Within PBEsol, diffusion of the Al self-interstitial along the (112)[1-10] symmetric tilt grain boundary in θ-CuAl2 (remark: not checked against measurements; the defect's lowest form includes an antisite, and might come apart; a path might leave an antisite behind; may depend on the cell's width) is found to have a migration barrier E_m, [11-1] direction of 1.07 eV, a migration barrier along the easiest direction, referenced to bulk of 0.20 eV and a migration barrier in the easiest direction minus the bulk's, plus the segregation energy of -0.90 eV.
Within optB86b-vdW on r²SCAN geometries, Sn diffusing by the vacancy mechanism in hexagonal molybdenum phosphide [P-6m2] (on P's site, paired with a vacancy of P) (remark: not checked against measurements; activation energies built on it missed their lab check) is found to have a migration barrier within the (001) plane of 2.13 eV, an upper limit on the migration energy for diffusion in all three dimensions of 3.97 eV and a highest transition-state energy among the impurity hops, referenced to the ground-state impurity–vacancy complex of 2.13 eV.
Within PBEsol on r²SCAN geometries, Sn diffusing by the vacancy mechanism in cubic niobium carbide [Fm-3m] (on Nb's site, paired with a vacancy of Nb) (remark: not checked against measurements; the ideal crystal is unstable in this method; an upper bound; activation energies built on it missed their lab check) is found to have a 3D migration barrier of 5.01 eV and a highest transition-state energy among the impurity hops, referenced to the ground-state impurity–vacancy complex of 1.86 eV.
Within RPBE, diffusion of the pair of substitutional P and a vacancy on Si sites along the coincidence interface of tetragonal WSi2(110) with Ti-terminated TiN(111) (matched at 4:9 surface cells, rotated by 0.2°, TiN strained by 1.2% and 0.4%) (remark: the same calculation in r2SCAN missed its lab check; an idealized interface) is found to have a migration barrier E_m, [-111] direction of 2.48 eV, a migration energy barrier for the in-plane direction perpendicular to [-111] of 2.48 eV, a migration barrier along the easiest direction, referenced to bulk of 1.59 eV and a migration barrier in the easiest direction minus the bulk's, plus the segregation energy of 0.45 eV.
Si diffusing by the vacancy mechanism in cubic rhodium aluminide [Pm-3m] (starting from Si on Rh's site and a vacancy of Rh, whose lowest pair has Si moved to Al's site) was studied in r²SCAN (remark: not checked against measurements; an upper bound; activation energies built on it missed their lab check), where its 3D migration barrier equals 3.00 eV and its highest transition-state energy among the impurity hops, referenced to the ground-state impurity–vacancy complex equals 0.99 eV.
Within PBEsol, Br migration by the interstitial mechanism in BN [F-43m] (path: the lowest for long-range travel, charge -1) (remark: not checked against measurements) is found to have a migration barrier of 3.66 eV.
Be diffusing by the vacancy mechanism in cubic trimolybdenum silicide [Pm-3n] (on Mo's site, paired with a vacancy of Mo) was studied in optB86b-vdW on r²SCAN geometries (remark: not checked against measurements; an upper bound; activation energies built on it missed their lab check), where its 3D migration barrier equals 1.35 eV and its highest transition-state energy among the impurity hops, referenced to the ground-state impurity–vacancy complex equals 0.36 eV.
Diffusion of the Os_N-Vac_N complex in tetragonal AlN2Ti [I41/amd] (an ordered alloy) was studied in r²SCAN (remark: not checked against measurements; activation energies built on it missed their lab check), where its 3D migration barrier equals 3.73 eV and its highest transition-state energy among the impurity hops, referenced to the ground-state impurity–vacancy complex equals 1.03 eV.
Within RPBE on r²SCAN geometries, Be diffusing by the vacancy mechanism in trigonal diniobium nitride [P-31m] (on Nb's site, paired with a vacancy of Nb) (remark: not checked against measurements; activation energies built on it missed their lab check) is found to have a migration barrier within the (001) plane of 2.46 eV, an upper limit on the migration energy for diffusion in all three dimensions of 2.97 eV and a highest transition-state energy among the impurity hops, referenced to the ground-state impurity–vacancy complex of 2.46 eV.
Within RPBE, diffusion of the Ru vacancy along the coincidence interface of RuAl(110) with O-terminated α-quartz SiO2(0001) (matched at 10:6 surface cells, rotated by 0°, SiO2 strained by 1.1% and -1%) (remark: the same calculation in r2SCAN missed its lab check; an idealized interface; not relaxed in its magnetic state; may depend on the cell's width; the interface was relaxed in a higher electronic state) is found to have a migration barrier E_m, [1-10] direction of 2.52 eV, a migration barrier along the easiest direction, referenced to bulk of 0.56 eV and a migration barrier in the easiest direction minus the bulk's, plus the segregation energy of -2.10 eV.
Within r²SCAN, Pd diffusing by the vacancy mechanism in trigonal divanadium nitride [P-31m] (on V's site, paired with a vacancy of V) (remark: not checked against measurements; activation energies built on it missed their lab check) is found to have a 3D migration barrier of 2.73 eV and a highest transition-state energy among the impurity hops, referenced to the ground-state impurity–vacancy complex of 0.90 eV.
Sb diffusing by the vacancy mechanism in hexagonal niobium disilicide [P6222] (on Si's site, paired with a vacancy of Si) was studied in optB86b-vdW on r²SCAN geometries (remark: not checked against measurements; activation energies built on it missed their lab check), where its 3D migration barrier equals 1.10 eV and its highest transition-state energy among the impurity hops, referenced to the ground-state impurity–vacancy complex equals 0.80 eV.
diffusion of the pair of substitutional Al and a vacancy on Si sites in bulk MnP-type NiSi was studied in r²SCAN (remark: not checked against measurements), where its migration energy equals 1.44 eV.
Within RPBE, diffusion of the interstitial H along the Σ7 (21-30) twin boundary in WC-type TaN (remark: not checked against measurements) is found to have a migration barrier E_m, [0001] direction of 0.43 eV, a migration barrier E_m, [4-510] direction of 2.08 eV, a migration barrier along the easiest direction, referenced to bulk of -1.46 eV and a migration barrier in the easiest direction minus the bulk's, plus the segregation energy of -2.76 eV.
Within PBEsol on r²SCAN geometries, Ag_i migration in hexagonal niobium nitride [P-6m2] (remark: not checked against measurements; a lower, disordered structure isn't counted) is found to have a migration barrier within the (001) plane of 1.47 eV, a 3D migration barrier of 2.16 eV and a formation energy of the highest transition state for Ag migration, referenced to bulk Ag of 14.80 eV.
Within r²SCAN, diffusion of the pair of substitutional Si and a vacancy on Ti sites along the Σ5 (310)[001] symmetric tilt grain boundary in rock-salt TiN (remark: not checked against measurements) is found to have a migration barrier E_m, [001] direction of 3.19 eV, a migration barrier E_m, [1-30] direction of 3.10 eV, a migration barrier along the easiest direction, referenced to bulk of -0.61 eV and a migration barrier in the easiest direction minus the bulk's, plus the segregation energy of -1.84 eV.